First-principles data

crystal & space group & case & theory & E_vac − E_VBM [eV] \\
\hline
Cu2CdSiS2Te2 & Fmm2 & (110) face, 11.5 Å slab & HSEsol & 5.93 \\
Na6AsBi & P-6m2 & (11-20) surface, 5.2 Å film & HSE & 3.09 \\
Cd5S2Se3 & I-4m2 & (100) surface, 6.3 Å film & GGA-PBEsol & 5.65 \\
yttrium indium selenide (YInSe3) & P2_1/m & (100) face, 20.9 Å slab & HSE & 6.17 \\
rubidium cadmium fluoride (Rb2CdF4) & I4/mmm & (001) face, 20.7 Å slab & PBEsol+D3 & 5.60 \\
half-Heusler GdPdBi & - & (110) face, 4.7 Å slab & r²SCAN & 3.51 \\
Al2CS & I-42d & (110) face, 8.9 Å slab & GGA-PBEsol & 5.12 \\
lead tin selenide (Pb3SnSe4) & I4/mmm & (100) face, 15.2 Å slab & r2SCAN+rVV10 & 4.15 \\
Ga3Al2P4Sb & R3m & (11-20) face, 5.9 Å slab & GGA-PBEsol & 5.15 \\
Ge3AsP2 & C2/m & sheet, 1 layer & DFT-LDA & 5.54 \\
PbSe2 & Pa-3 & (110) surface, 10.1 Å film & TM & 4.36 \\
Mg2Cd2Se3Te & R3m & (11-20) face, 8.7 Å slab & r²SCAN & 5.89 \\
Al5NP3As & Imm2 & (010) surface, 7.5 Å film & HSE12 & 5.84 \\
SrCaMgAsSb & Cmc2_1 & (100) face, 9.0 Å slab & GGA-PBEsol & 3.72 \\
scandium indium nitride (Sc2InN3) & Cmcm & (001) face, 4.5 Å slab & TASK & 3.78 \\
CdGaNO & Pca2_1 & (110) face, 8.9 Å slab & SOGGA & 5.30 \\